| formula | symmetry | method | remark | result |
|---|---|---|---|---|
| Sr6MnIn(BO3)6 | P-1, No. 2 | r2SCAN+U | - | bulk-to-shear modulus ratio 1.93; longitudinal wave velocity 5.92 km/s; v_t 3.28 km/s; Debye velocity 3.65 km/s; Debye temperature T_D 474 K; minimum phonon thermal conductivity 1.3 W/(m·K) |
| Y3Cu2Al7 | R-3m, No. 166 | r2SCAN | - | shear modulus 72.0 GPa; E 172 GPa; Poisson's ratio ν 0.20; mass per unit volume 4.41 g/cm³; bulk modulus 94.8 GPa; universal elastic anisotropy index 0.05 |
| Cu2PuCl8 | P-1 | r2SCAN+U+rVV10 | - | occupied Cl 3p band center relative to the valence band maximum -1.99 eV |
| LaPd6Au | P4/mmm, No. 123 | r2SCAN | - | bulk modulus 140 GPa |
| LaCoC2 | Amm2, No. 38 | r2SCAN | - | shear modulus 79.7 GPa; E 204 GPa; Poisson's ratio ν 0.28; mass per unit volume 6.77 g/cm³; bulk modulus 153 GPa; universal elastic anisotropy index 0.40 |
| Mo(S2O5)(SO4) | Cc | r2SCAN+U | - | Bader partial charge averaged over Mo sites 2.48 e; Bader partial charge averaged over S sites 3.06 e; Bader partial charge averaged over O sites -1.30 e |
| C7H12N12O4S | P-1, No. 2 | r2SCAN+rVV10 | - | energy offset between the first and second valence bands 0.00 eV |
| Sr2Pt2In | C2/c, No. 15 | r2SCAN | - | electronic DOS at the Fermi energy 0.35 per eV per atom |
| Ba12Cl5F19 | P-62m, No. 189 | r2SCAN | - | bulk modulus 56 GPa |
| BaIn2Se2S2 | Cccm | r2SCAN+rVV10 | - | ΔE_hull 13 meV/atom; cohesive energy (E_coh) 4.00 eV/atom; mass per unit volume 4.73 g/cm³ |
| C14H22O8P2S2 | P-1 | r2SCAN+rVV10 | - | ΔE_hull 136 meV/atom; cohesive energy (E_coh) 4.59 eV/atom; mass per unit volume 1.62 g/cm³ |
| Co4RhGa5 | P4/mmm, No. 123 | r2SCAN | - | E_f -0.29 eV/atom |
| MoIn4 | Im-3m, No. 229 | r2SCAN | - | solar energy absorption of an opaque layer 55 %; daylight transmittance of a 10 nm film 20 %; average interband ε₂ between 800 and 2500 nm 12 |
| KBa2USe5 | Immm, No. 71 | r2SCAN+rVV10 | - | principal component of the electric field gradient at the potassium site 0.89 ×10²¹ V/m²; EFG asymmetry parameter η at the K site 0.62; magnitude of C_Q(K) 1.29 MHz; highest zero-field quadrupole resonance frequency of the K nuclei 0.686 MHz; principal component of the electric field gradient at the barium site -6.08 ×10²¹ V/m²; EFG asymmetry parameter η at the Ba site 0.30 |
| C14H15NO3 | P21, No. 4 | r2SCAN+rVV10 shifted to the HSE06 gap | - | refractive index n (λ → ∞) 1.69; electronic dielectric constant 2.84; real part of the complex refractive index at 589 nm 1.72; zero-frequency electronic birefringence Δn(0) 0.095; double refraction for 589 nm light 0.106; Abbe number 31 |
| Gd2V2O7 | Fd-3m, No. 227 | r2SCAN+U | - | shear modulus 89.8 GPa; E 235 GPa; Poisson's ratio ν 0.31; mass per unit volume 6.84 g/cm³; bulk modulus 204 GPa; universal elastic anisotropy index 0.09 |
| AlPS4 | P-1, No. 2 | r2SCAN+rVV10 | - | E_f -0.64 eV/atom |
| CaPd2Sn | P63/mmc, No. 194 | r2SCAN | - | worst-axis ρ_0λ 15.7 ×10⁻¹⁶ Ω m² |
| Ta2NiZn3 | P63/mmc, No. 194 | r2SCAN | - | imaginary part of the interband dielectric function at 0.5 eV 79; imaginary part of the interband dielectric function at 0.75 eV 61; imaginary part of the interband dielectric function at 1 eV 51; imaginary part of the interband dielectric function at 1.25 eV 36; imaginary part of the interband dielectric function at 1.5 eV 26; imaginary part of the interband dielectric function at 2 eV 18 |
| ordered RhSn0.75Ge0.25 | Pm, No. 6 | r2SCAN | - | shortest Rh–Ge distance 2.49 Å; shortest Rh–Sn distance 2.59 Å |
| K4Pa3NpN8 | R-3m, No. 166 | r2SCAN | - | density of states effective mass for electrons 7.0 m₀; CB effective density of states at 300 K 4.7e+20 cm⁻³; spacing of the two lowest conduction bands in the spin channel of the CBM 0.05 eV; energy of the opposite-spin conduction band minimum above the CBM 0.37 eV; effective mass of a hole (m*_h) 7.5 m₀; m*_DOS,h 3.2 m₀ |
| Sr2Pt2Al3 | C2/m, No. 12 | r2SCAN | - | shear modulus 40.8 GPa; E 104 GPa; Poisson's ratio ν 0.27; mass per unit volume 6.90 g/cm³; bulk modulus 72.8 GPa; universal elastic anisotropy index 1.3 |
| Zr2IrGe | P21/m, No. 11 | r2SCAN | - | germanium 4p occupation number per atom 3.2; centre of gravity of the occupied Ge 4p states with respect to the Fermi energy -3.12 eV |
| CH6N2O3 | Pbcn | r2SCAN+rVV10 | - | ΔE_hull 275 meV/atom; cohesive energy (E_coh) 3.90 eV/atom; mass per unit volume 1.60 g/cm³ |
| KUSiO5(OH) | P21, No. 4 | r2SCAN | - | Bader partial charge averaged over K sites 0.90 e; Bader partial charge averaged over U sites 3.09 e; Bader partial charge averaged over H sites 0.63 e; Bader partial charge averaged over Si sites 3.31 e; Bader partial charge averaged over O sites -1.32 e |
| Rb4Nd3ErO8 | R-3m | r2SCAN shifted to the HSE06 gap | 4f levels left out | photon energy at which the direct absorption coefficient reaches 1 μm⁻¹ 4.91 eV; calculated absorption onset energy minus bandgap 0.09 eV; photon energy at which the direct absorption coefficient reaches 10 μm⁻¹ 5.34 eV; linear absorption coefficient (direct transitions, 589 nm) 0.00 per μm; theoretical maximum power conversion efficiency of a 0.5 μm thick solar cell from direct absorption 0.0 % |
| TiNbSnC | P63mc | r2SCAN | - | spectral position of the reflectivity minimum 600 nm; reflectance at the dip 43 % |
| RaNi2(AsO4)2 | R-3, No. 148 | r2SCAN+U | - | shortest As–O distance 1.66 Å; shortest Ni–O distance 2.06 Å; shortest Ra–O distance 2.95 Å |
| Ta2CrFe | Cmcm, No. 63 | r2SCAN | - | Ta local moment -0.09 μ_B; Fe local moment 1.64 μ_B |
| ZnGe2Cl6 | C2/c | HSE06 | - | calculated E_g^dir 4.00 eV; calculated E_g^SOC 3.95 eV |
| C12H4Br4O2 | P21/c, No. 14 | r2SCAN+rVV10 shifted to the HSE06 gap | - | photon energy at which the direct absorption coefficient reaches 10 μm⁻¹ 1.67 eV; theoretical maximum power conversion efficiency of a 0.5 μm thick solar cell from direct absorption 25.8 % |
| ordered BI2Br | Pm, No. 6 | r2SCAN+rVV10 | - | electron effective mass at 6° from the normal to the bc plane 1.7 m₀; electron effective mass m_e* at 6° from c 1.9 m₀; effective mass of electrons along the crystallographic b axis 12 m₀ |